First-principles data

amorphous multicomponent oxide with In, Ga and Zn cations in a mole ratio of 1:4:1, O atom (neighbours Ga at 1.90 Å (which has 4 O), In at 2.15 Å (5 O), In at 2.15 Å (4 O), Zn at 2.21 Å (5 O); 2.62 Å from the defect) at an O vacancy (charge +1; the missing O was bonded to 1 In and 2 Ga; nearest metals In at 1.4 Å, Ga at 1.8 Å, Ga at 3.2 Å, Ga at 3.3 Å and Ga at 3.4 Å)
functional: r2SCAN meta-GGA
remark: a learned potential made the glass; this form is never the stable one in HSE06
net s spin on the atom (in its PAW sphere): 0.005 electrons
net p spin on the atom (in its PAW sphere): 0.058 electrons

doubly H-occupied O vacancy in amorphous indium zinc oxide (In/Zn = 1/2), mean over sites
functional: DD-PBE0
remark: a learned potential made the glass; not checked against measurements
lowest single-hop barrier (charge 0, H moves among the metals): 0.69 eV

hydrogen-covered germanium (110) surface, neutral B atom on Ge's site, 1.36 nm² cell
functional: HSE06-D3(BJ)//r²SCAN+rVV10
remark: r2SCAN+rVV10 missed its lab check
segregation energy from the sixth atomic layer to the top atomic layer (negative if favourable): -0.44 eV
segregation energy from the sixth atomic layer to the second atomic layer (negative if favourable): -0.06 eV
segregation energy from the sixth atomic layer to the third atomic layer (negative if favourable): 0.00 eV
segregation energy from the sixth atomic layer to the fourth atomic layer (negative if favourable): -0.01 eV
segregation energy from the sixth atomic layer to the top atomic layer, with that site's H gone to the gas as ½ H2 (negative if favourable): 0.20 eV

AlAs (No. 216), in shear on (111) along [1-10], other stresses relaxed
functional: HSE06 on r²SCAN geometries
remark: on a coarse k-mesh that may miss the band edges
band gap (at r2SCAN's highest stress): 0.00 eV

non-crystalline InGaZnO4, In atom (neighbours O at 2.04, 2.07, 2.08, 2.19 and 2.27 Å; nearest metal Ga at 2.92 Å; 2.31 Å from the defect) at an O vacancy (charge +2; the missing O was bonded to 2 In and 1 Ga; nearest metals In at 2.3 Å, Ga at 2.9 Å, In at 3.0 Å, Ga at 3.7 Å and Ga at 3.8 Å)
functional: LAK on r²SCAN geometries
remark: such values missed their lab check, which had only other elements; a learned potential made the glass
quadrupole coupling C_Q of ¹¹⁵In: -298 MHz
field-gradient asymmetry η: 0.48

reaction of RhF6 with HI to form RhF5I and HF in the gas phase
functional: ωB97M-V//ωB97X-D3(BJ)
Eckart tunneling factor at the highest transition state (100 °C, quartet path): 1
Eckart tunneling factor at the highest transition state (200 °C, quartet path): 1
Eckart tunneling factor at the highest transition state (300 °C, quartet path): 1
Eckart tunneling factor at the highest transition state (400 °C, quartet path): 1

oxygen atom at a regular site near the amorphous HfO2/amorphous InGa3Zn2O8 interface, 3.4 Å into the amorphous HfO2 from interface 1, total charge +1, reaction: O-H → H on another O, sought towards the channel's middle
functional: r²SCAN + transition-state theory with a kT/h prefactor
remark: one path at one site in one model; an end point may not be fully relaxed; may include a change elsewhere in the stack; not checked against measurements
log10 of the zero-point-corrected forward rate per second (at 125 °C): 5.6
log10 of the zero-point-corrected forward rate per second (at 400 °C): 8.8

(111)-oriented polar orthorhombic Hf0.5Zr0.5O2 (space group Pca2_1) between short-circuited (0001)-oriented ruthenium electrodes, 6 cation planes thick, ordered alloy, hcp Ru strained to fit the film, abrupt single-domain model, polarization counted from cubic fluorite, polarized from bottom to top, with one O vacancy just under cation plane 3 from the bottom (by its place in the cubic fluorite), on a site that is threefold in the bulk, one per 45 Å², neutral cell
functional: PBEsol with a finer k-mesh on r²SCAN+rVV10 geometries
remark: not checked against measurements; includes a change in the film far from the defect
vacancy formation energy (relative to O2 at 0 K, uncorrected): 6.00 eV

amorphous In-Ga oxide (In:Ga = 1:1), Ga atom (neighbours O at 1.81, 1.82 and 1.87 Å; nearest metal Ga at 3.12 Å; 1.87 Å from the defect) at an O vacancy (charge +1; the missing O was bonded to 1 In and 2 Ga; nearest metals Ga at 1.8 Å, Ga at 1.9 Å, In at 2.3 Å, In at 3.5 Å and Ga at 3.6 Å)
functional: LAK on r²SCAN geometries
remark: a learned potential made the glass; this form is never the stable one in HSE06
net s spin on the atom (in its PAW sphere): 0.026 electrons
net p spin on the atom (in its PAW sphere): 0.045 electrons
net d spin on the atom (in its PAW sphere): 0.013 electrons

clean Ru(0001) surface, reaction [CH3O3S]* + HfCl4 → Cl* + [CH3O3S]HfCl3* at a full inhibitor layer of methanesulfonic acid (bound by MeSO3H → CH3SO3* + ½ H2; 5.7 per nm²), less one molecule per cell,, 1.57 nm² cell, gas at 10 Pa
functional: transition-state theory on optB88-vdW//r²SCAN+rVV10
remark: not checked against measurements; from a constrained structure, not a true saddle; the top may be a constrained point on the way into the layer; with estimated vibrations
Arrhenius activation energy of the reaction from the adsorbed state (250 °C): 1.19 eV
log10 of the rate constant of the reaction from the adsorbed state in s⁻¹ (250 °C): 1.1
log10 of the reverse rate constant in s⁻¹ (250 °C): -4.1
log10 of the forward rate per site in s⁻¹, ignoring the reverse reaction (250 °C): 1.1

4-atom aluminum nucleus on α-cristobalite SiO2(101) bearing 4.9 single (non-geminal) silanols per nm², unreacted with the surface
functional: DFT (PBEsol)
remark: the same calculation in r2SCAN+rVV10 missed its lab check; may include a change of the surface itself; rests on an intact structure that is metastable against reacting with the surface; the flat form isn't level
energy of the heaped or upright form less the flat-lying form: -0.10 eV

N_O defect in a-In-Ga-Zn-O with a cation ratio of In:Ga:Zn = 2:1:2, at an O site originally bonded to Zn at 1.97 Å, In at 2.04 Å, In at 2.09 Å, Fermi level at the conduction band minimum, against ½N2 and ½O2
functional: HISS
remark: a learned potential made the glass; not checked against measurements, and a related check on crystals missed; a single hole may be bound too weakly; one site in one model
formation energy (charge 0): 4.73 eV

wurtzite Al0.75Sc0.25N with B on 8.33% of the cation sites, (0001) film at 0% biaxial strain, one quasi-random Al32Sc12B4N48 cell
functional: r²SCAN+rVV10
remark: not checked against measurements
static permittivity perpendicular to c (at fixed strain): 9.71
static permittivity along c (at fixed strain): 12.14

diamond cubic Si (Fd-3m), Mg on Si's site, charge -1, spin 1/2, about C3v symmetry, nucleus: Mg with 4 Si at 2.49 to 2.66 Å, part of the defect, 2.66 Å from the atom with the most spin
functional: PBEsol on HSE06 geometries
quadrupole coupling eQVzz/h of ²⁵Mg: 11.3 MHz
net spin on the atom (in its Voronoi cell): 0.086 electrons

zinc atom replacing gallium in a free-standing GaS monolayer
functional: rev-vdW-DF2
most stable charge with Fermi level in mid gap: -1 e

NO adsorbed on Mo(111)
functional: detailed balance with unit sticking on optB88-vdW//rev-vdW-DF2
remark: the same calculation in rev-vdW-DF2 missed its lab check on binding energies
log10 of the desorption rate constant in s⁻¹ (200 °C): -19.7
log10 of the desorption rate constant in s⁻¹ (300 °C): -13.3
log10 of the desorption rate constant in s⁻¹ (400 °C): -8.9

*CH3C(O)O + *O → *CH2C(O)O + *OH on Cu(111)
functional: RPBE//rev-vdW-DF2
remark: no saddle was found on the path
energy of the proposed path's top above the separately adsorbed reactants: 1.30 eV

reaction Ti(CH3CH(CH3)O)3N* → Ti(CH3CH(CH3)O)2N* + CH3CH(CH3)O* on N/Ti-terminated TiN(100)
functional: optB88-vdW//rev-vdW-DF2
remark: the same calculation in rev-vdW-DF2 missed its lab check
activation barrier from the adsorbed reactant: 1.10 eV

substitutional Co on the Ni site at the Σ3 (111)[1-10] symmetric tilt grain boundary of CsCl-type NiAl, one solute atom per 0.57 nm²
functional: DFT (PBEsol)
remark: not checked against measurements
segregation energy from a substitutional site in bulk NiAl (negative if bound) (most stable site): -0.04 eV

rutile-type TiO2 with 2 substitutional Al on the Ti sublattice and 1 vacancy on the O sublattice per 16-formula-unit cell, lowest arrangement found, (001) film at -1% biaxial strain, space group Fmm2, the ideal rutile cell's axes a ≤ b
functional: PBEsol on r²SCAN+rVV10 geometries
remark: this method missed its lab check; the rutile cell can't hold a distortion that may lower it
optical permittivity along a: 6.31
optical permittivity along b: 6.31
optical permittivity along c: 7.67

wurtzite BeO (No. 186), Zn incorporated on the Be sublattice, charge -2, no free-carrier scattering, 1e20 defects/cm³, 300 K, relaxation-time approximation
functional: r²SCAN + T-matrix and Boltzmann transport
remark: this method missed its lab check on dopants that give free carriers; the defect's scattering is probably a little low
phonon frequency (below which 50% of the heat is carried): 8.9 THz
phonon mean free path (below which 50% of the heat is carried): 28 nm

interstitial H in the Si4O5N2/Si(001) interface region, 0.4 Å into the Si from interface 2, bonded to 1 Si at charge +1, bonded to 1 Si at charge -1, Fermi level at the VBM of Si, against H2 molecules
functional: HISS
remark: one site in one model; not checked against measurements
formation energy (charge +1): -0.22 eV
formation energy (charge 0): 0.92 eV
formation energy (charge -1): 2.29 eV

gaseous Si(nPr)F2⁻, singlet, anion of: difluoro(propyl)silicon
functional: ωB97X-D3(BJ)
Hirshfeld charge on the Si atom: -0.09 e
Hirshfeld charge on the propyl ligand: -0.32 e
Hirshfeld charge on each F atom: -0.30 e

C (No. 227), substitutional Fe dopant, net spin 0 μB at charge 0 and 1 μB at charge -1
functional: r2SCAN meta-GGA
remark: such barriers missed their lab check, and real ones can be far lower
Marcus capture barrier (electron capture at charge 0): 0.33 eV

the reaction Al(CH3)F2* → AlF2* + CH3* on Al-terminated γ-TiAl(110)
functional: r²SCAN+rVV10//rev-vdW-DF2
remark: this method puts whole depositions too far uphill; the slab's lower magnetic state isn't used
reaction energy (each species adsorbed separately): 0.69 eV

dissociative electron capture by MoF4(NH2) in the gas phase giving MoF4 + NH2⁻
functional: B2GP-PLYP-D3(BJ)//ωB97X-D3(BJ)
remark: not checked against measurements
thermochemical threshold energy at 0 K: 2.41 eV

gas-phase dissociative ionization e⁻ + SnCl2(SMe2) → SnCl(SMe2)⁺ + Cl + 2 e⁻
functional: PBE0-D3(BJ)//ωB97X-D3(BJ)
remark: not checked against measurements
thermochemical threshold energy at 0 K: 10.18 eV

P on Al sites at the (211) twin boundary in θ-CuAl2, substituting for Al 1.9 Å from the boundary plane, one solute atom per 0.74 nm²
functional: r2SCAN meta-GGA
remark: not checked against measurements; the solute relaxes over 1 Å off that site
segregation energy from a substitutional site in bulk CuAl2 (negative if bound): -0.34 eV

electron-induced dipolar dissociation (DD) of an isolated Mo(PF3) molecule into Mo⁺ and [PF3]⁻
functional: CCSD(T)//ωB97X-D3(BJ)
remark: not checked against measurements; a ground state's spin is unsure
thermochemical threshold energy at 0 K: 7.60 eV

H⁻ + Pd channel in DEA to gaseous PdH
functional: B2GP-PLYP-D3(BJ)//ωB97X-D3(BJ)
remark: not checked against measurements
thermochemical threshold energy at 0 K: 1.64 eV

BH2OC(CH3)(CHC(CH3)(O)) on the (111) surface of rhodium
functional: rev-vdW-DF2
remark: this method missed its lab check; some starts fell apart, so it may be short-lived
adsorption energy (negative if bound): -1.84 eV
formation energy (against BH3(g), H2O(g), CH4(g) and H2(g)): 1.72 eV

cyclo[C(CH)CHCHCHCH]* + O* → cyclo[C(C)CHCHCHCH]* + OH* on Ir(211)
functional: harmonic transition-state theory on optB88-vdW//rev-vdW-DF2
remark: the same calculation in rev-vdW-DF2 missed its lab check on barriers
log10 of the forward rate constant in s⁻¹ (200 °C, per site at unit coverages): -1.1
log10 of the forward rate constant in s⁻¹ (300 °C, per site at unit coverages): 1.5
log10 of the forward rate constant in s⁻¹ (400 °C, per site at unit coverages): 3.3
log10 of the backward rate constant in s⁻¹ (300 °C, per site at unit coverages): -0.1